| Crystal | Symmetry | System | Functional | Remark | Result |
|---|---|---|---|---|---|
| α-quartz SiO2(0001) with 9.7 geminal silanols per nm² | - | reacted HNEt2 (turned into C4H12N (with H from the slab, with no bond to the surface)), coverage 0.70 per nm² | r2SCAN on r2SCAN+rVV10 geometries | other products may be lower | adsorbate-induced VL shift vs. the surface before adsorption -1.06 eV |
| an adlayer of atomic F on Al/Cu-terminated θ-CuAl2(101) | - | 1.41 nm² cell | r2SCAN+rVV10//rev-vdW-DF2 | not checked against measurements | average formation energy per adsorbate with respect to F2 gas, 0.7 adsorbates/nm² -4.51 eV |
| P21/c HfO2 with 6.25% of the cations replaced by Pr, charge-balanced by O vacancies at 1.56% site concentration | - | stress-free, one quasi-random Hf30Pr2O63 cell | HSE06 on r2SCAN+rVV10 geometries | not checked against measurements; 4f levels left out | calculated band gap Eg (counting any defect levels) 5.07 eV |
| amorphous GaZnO_x (Ga/Zn = 1/2) | - | O atom (bonded to 4 Zn; 2.69 Å from the defect) at interstitial H (charge -1; as a hydroxyl; nearest metals Zn at 2.4 Å, Zn at 2.5 Å, Zn at 2.6 Å, Zn at 2.6 Å and Ga at 3.2 Å) | r2SCAN | such values missed their lab check; a learned potential made the glass; metals trap two of the electrons, and in HSE06 such forms are almost never as stable as charge +1; includes a lasting rearrangement of the glass; the sign means little, as η is near 1 | ¹⁷O quadrupole coupling C_Q (eQV_zz/h) 2.85 MHz; quadrupolar asymmetry parameter ηQ 0.99 |
| Al transport along the coincidence interface of Mo(110) with β-Si3N4(0001) | - | matched at 15:2 surface cells, rotated by 19.5°, Si3N4 strained by 3.6% and 1.5% | RPBE | the same calculation in r2SCAN missed its lab check; an idealized interface | migration energy of the Al–vacancy pair on Mo sites along [-111] 2.61 eV; migration energy of the Al–vacancy pair on Mo sites along [1-12] 2.61 eV; energy barrier for Al interstitial or interstitialcy migration along [-111] 2.74 eV; energy barrier for Al interstitial or interstitialcy migration along [1-12] 2.45 eV |
| C on Si's site with added H near the interface of nitrided SiO2 on the polar faces of 4H-SiC | - | 0.7 Å into the 4H-SiC from interface 1, the Si face, (0001), of 4H-SiC against nitrided SiO2 | r2SCAN | one site in one model; shallow levels aren't counted; the passivant doesn't stay bonded at the defect | stable charge state at the VBM of 4H-SiC 1 e; q at EF = E_CBM (4H-SiC) -1 e |
| amorphous phase of GeSe | - | reaction Ge-Se + H2O → Ge-OH + H-Se of one molecule with one Ge-Se bond, at one 2.37 Å bond picked as typical, with the attacked Ge bonded to 2 Se and 2 Ge, and the leaving Se to 2 Ge at an angle of 107° to the bond | r2SCAN+rVV10 | this method missed its lab check on reaction energies; a learned potential made the glass | change in Gibbs free energy on reaction at 1 bar per gaseous species and 25 °C 1.39 eV; change in Gibbs free energy on reaction at 1 bar per gaseous species and 400 °C 1.99 eV; change in Gibbs free energy on reaction at 1 bar per gaseous species and 900 °C 2.73 eV |
| regular germanium-germanium bond near the interface of GeO2 with (001) germanium (structural model 2) | - | 0.0 Å into the Ge from interface 1, total charge 0, reaction: Ge-Ge + H2 → Ge-H + H-Ge | HISS + transition-state theory with a kT/h prefactor | one path at one site in one model; not checked against measurements | common logarithm of the forward rate coefficient in s⁻¹, with zero-point correction, at 125 °C -17.4; common logarithm of the forward rate coefficient in s⁻¹, with zero-point correction, at 400 °C -4.8; log10(k_reverse [s⁻¹]) at 125 °C, incl. ZPE -10.5; log10(k_reverse [s⁻¹]) at 400 °C, incl. ZPE -0.7 |
| F-43m GaSb containing 5.5×10²⁰ cm⁻³ of Be_Ga defects (3.12% of Ga sites) | - | periodic array of neutral dopants, at the undoped r2SCAN+rVV10 lattice, no spin-orbit coupling | LAK on r2SCAN geometries | not checked against measurements | EV − EF 0.252 eV; EC − EF 1.039 eV |
| β-Si3N4(10-10) with 4.5 NH2/nm² and 4.5 NH/nm² | - | band of the rock of NH2 bonded to Si (the lower in wavenumber of 2 such; one mode per cell) at the reacting site after the step N-H* + Hf(NMe2)4 → N-Hf(NMe2)3* + HNMe2, 1.3 nm² cell | rev-vdW-DF2 | such values missed their lab check in r2SCAN+rVV10; the product may have lower forms | vibrational frequency in the harmonic approximation 830 1/cm |
| baddeleyite (ZrO2) | - | La(Zr)–La(Zr) center, charge -1, spin 1/2, about C1 symmetry, nucleus: Zr with 7 O at 2.05 to 2.27 Å, 2.18 Å from the atom with the most spin | r2SCAN on HSE06 geometries | this charge is never the stable one | e²qQ/h (⁹¹Zr) 26.2 MHz; Voronoi atomic spin population ρ -0.014 electrons |
| the (44-83) twin boundary in WC-type TaN | - | - | r2SCAN | a lower structure may exist | nearest-neighbor N-N distance (shortest) 2.64 Å; nearest-neighbor N-Ta distance (shortest) 1.95 Å; nearest-neighbor Ta-Ta distance (shortest) 2.78 Å |
| bixbyite In2O3 | Ia-3 | Si on In's site next to Zn on In's site, charge +1, spin 1/2, on the In site with 6 O at a mean 2.19 Å and the In site with 6 O at a mean 2.19 Å, about C1 symmetry, nucleus: O with 3 In at 2.12 to 2.20 Å and 1 O at 2.23 Å, with the most spin | HSE06 | a lower, rearranged state exists | smallest-magnitude principal value of the ¹⁷O hyperfine tensor 20.4 MHz; ¹⁷O A-tensor eigenvalue of intermediate magnitude 21.5 MHz; largest-magnitude principal value of the ¹⁷O hyperfine tensor -250 MHz; core-polarization contribution to the ¹⁷O isotropic hyperfine coupling constant 78.9 MHz |
| niobium nitride Nb2N | P-31m | Be(N) defect, the lowest of the inequivalent sites, rich limits set by the pure elements or spontaneous vacancies, ignoring other compounds | r2SCAN | not checked against measurements | Be impurity formation energy in the Nb-rich limit, referenced to bulk Be 0.84 eV; Be impurity formation energy in the N-rich limit, referenced to bulk Be 4.00 eV |
| otherwise clean (110)-oriented GaAs surface | - | reaction CH3* + H* → CH4(g) (recombinative desorption) at two top atoms that face each other across a trough (Ga-CH3 and As-H), 1.35 nm² cell | ωB97M-V//r2SCAN+rVV10 | not checked against measurements | reaction energy with products at infinite separation -0.56 eV; ΔE(ads. products), pre-desorption reaction energy -0.78 eV; desorption energy of the gaseous product 0.22 eV |
| amorphous InGaO_x (In/Ga = 1/2) | - | O atom (bonded to 3 Ga; 2.56 Å from the defect) at an O vacancy (charge +2; the missing O was bonded to 2 In and 1 Ga; nearest metals Ga at 2.0 Å, In at 2.1 Å, In at 2.5 Å, In at 3.0 Å and In at 3.2 Å) | HSE06 on r2SCAN geometries | such values missed their lab check; a learned potential made the glass | ¹⁷O quadrupole coupling C_Q (eQV_zz/h) 5.38 MHz |
| intermetallic NbAl3 | I4/mmm | Sn(Nb) defect | optB86b-vdW on r2SCAN geometries | not checked against measurements | heat of solution of tin (references: bulk Sn and bulk Nb) 4.46 eV |
| Si(100)-(2×1) with F-saturated dimers (1 F on each dimer Si) | - | one impact of a neutral 5 eV F atom, incident along the normal, aimed at a point 0.1 Å from the highest Si atom, on a line that passes 0.59 Å from F 1.5 Å above the top and 0.10 Å from Si at the top, slab at 0 K, at the moment of the greatest force on the projectile | r2SCAN | not checked against measurements; one trajectory, not a mean | potential energy relative to the slab at rest and the projectile at infinity 0.20 eV |
| magnesium oxide MgO | Fm-3m | calcium–vacancy pair moving on the magnesium sublattice, path: the lowest for long-range travel, charge -2 | PBEsol | not checked against measurements | diffusion energy barrier 2.26 eV; activation volume for migration (positive when the barrier increases with pressure) 3.2 Å3; strain derivative of the migration barrier for biaxial strain in the (001) plane (tensile positive), minimum over orientations -149 meV/%; biaxial strain sensitivity of the activation energy for migration, (001) plane, tension positive, signed maximum over orientations 10 meV/%; min. dE_m/dε over orientations (uniaxial stress ∥ [110], tensile ε > 0) -203 meV/%; (∂Em/∂ε)_max over orientations, uniaxial stress along [110], tension positive 63 meV/% |
| O at a subsurface interstitial site of the Si/Ti-terminated TiSi(210) surface | - | axes b < c < a, 1.0 O atoms/nm², most stable site up to 2.15 Å deep | BEEF-vdW on rescaled rev-vdW-DF2 geometries | the same calculation in rev-vdW-DF2 missed its lab check on pure metals; a host atom moved far off its site | O absorption energy relative to H2O(g) − H2(g) (negative if exothermic) 0.06 eV; energy with respect to surface-adsorbed O 1.56 eV |
| chlorinated m-HfO2(-111) with 9.2 Cl/nm² | - | reaction Hf(tfac)3* + Cl* + Htfac(g) → Hf(tfac)4* + HCl(g) (tfac = trifluoroacetylacetonate) at a top Hf atom (originally bonded to 4 O and 3 Cl), 1.31 nm² cell | HSE06-D3(BJ)//r2SCAN+rVV10 | not checked against measurements; crowded by its periodic images; includes the strain of a crowded layer; may include a rearrangement of the surface | ΔE_uptake of the ligand 0.41 eV |
| OH⁻/N(CH3)4⁺ etching of the Ge-H bond of the GeH(SiH3)2-H cluster (model for SiGe) in water | - | 3 further explicit waters, etchant at 1 mol/L, its parts already together, direct path with no adduct | LC-ωPBE-D3(BJ)/SMD//B3LYP-D4 | this method missed its lab check; no saddle was found, so a constrained structure stands in for it | Gibbs free energy change from the isolated reactants to the first transition state, where the germanium–oxygen bond forms and the germanium–hydrogen bond breaks, at 25 °C 130.9 kJ mol⁻¹ |
| wurtzite AlN with Li on 12.5% of the cation sites and Si on 25% of the cation sites | - | stress-free, one quasi-random Al30Si12Li6N48 cell, lowest unconstrained path found for polarization reversal in 48 formula units | HSE06 on r2SCAN+rVV10 geometries | - | calculated band gap Eg (at the transition state) 3.57 eV |
| a-InGaZnO4 (6.9 OH/nm²) | - | band of the Hf-O stretch of OH bonded to Ga and Hf (one mode per cell) at the reacting site after the step O-H* + HfCl4 → O-HfCl3* + HCl, 1.2 nm² cell | r2SCAN+rVV10 | such values missed their lab check in r2SCAN+rVV10; one small patch, and a learned potential made the glass; the product may have lower forms | vibrational frequency in the harmonic approximation 466 1/cm; harmonic wavenumber after deuteration (H → D) 440 1/cm |
| alpha-quartz GeO2 | P3121 | Li(Ge) defect | r2SCAN with HSE06 band edges | such peaks were too low in GaN | vertical emission energy for radiative electron capture by the 0 state 1.74 eV |
| surface dissociation step CH2CHC* + * → CHCHC* + H* on Si/Ti-terminated Ti5Si3(0001) | - | - | harmonic transition-state theory on RPBE//rev-vdW-DF2 | the program warned about an electronic state | decadic logarithm of the forward rate coefficient in s⁻¹ at 200 °C 4.9; decadic logarithm of the forward rate coefficient in s⁻¹ at 300 °C 6.3; decadic logarithm of the forward rate coefficient in s⁻¹ at 400 °C 7.3; log10 of the reverse rate constant in s⁻¹ at 300 °C, per site at unit coverages -4.5 |
| one In atom on free-standing pristine graphene, at 6% biaxial tension | - | where it lands, in a periodic sheet of 72 atoms | r2SCAN+rVV10 | - | φ on the metal-atom side 3.69 eV |
| β-Ga2O3 | C2/m | Be(Ga) defect, charge 0, spin 1/2, on the Ga site with 4 O at a mean 1.84 Å, about Cs symmetry, nucleus: Ga with 6 O at 1.92 to 2.09 Å, 2.09 Å from the atom with the most spin, mean of 2 alike | r2SCAN on HSE06 geometries | - | ⁶⁹Ga nuclear quadrupole coupling eQV_zz/h 18.5 MHz; Voronoi atomic spin population ρ -0.007 electrons |
| platinum silicide PtSi | Pnma | freestanding 1.45-nm-thick (010)-oriented thin film, 8 atomic layers | RPBE on rescaled r2SCAN geometries | - | g(EF), electronic density of states per atom at the Fermi level 0.331 states/(eV atom) |
| YF3(010) | - | reaction Y* + 3 F* + 2 CH3OH(g) → Y vacancy + YF(OCH3)2(g) + 2 HF(g) at a top Y atom (originally bonded to 8 F), 1.66 nm² cell | HSE06-D3(BJ)//r2SCAN+rVV10 | r2SCAN+rVV10 missed its lab check on which materials etch | net reaction energy per atom removed 7.05 eV |
| m-Hf0.5Zr0.5O2 (111) slab in vacuum (P21/c, 5 cation layers) | - | Hf and Zr in alternate planes, with 3 NH3 taken up on each face per 49 Å² cell | one-shot HSE06 on r2SCAN+rVV10 orbitals and geometries | not checked against measurements; sensitive to the arrangement of H; the k-mesh can miss a band edge | electron affinity from the bulk CBM, averaged over both surfaces -0.21 eV |
| bare Al(111) | - | band of the Al-Mo stretch of Mo bonded to three Al, two Cl and two O (mixed with the motion of the slab's own bonds; one mode per cell) at the reacting site after the step MoO2Cl2 → MoO2Cl* + Cl*, 1.1 nm² cell | r2SCAN+rVV10 | such values missed their lab check in r2SCAN+rVV10; the product may have lower forms; less sure, as it couples to atoms that were held | vibrational frequency in the harmonic approximation 321 1/cm |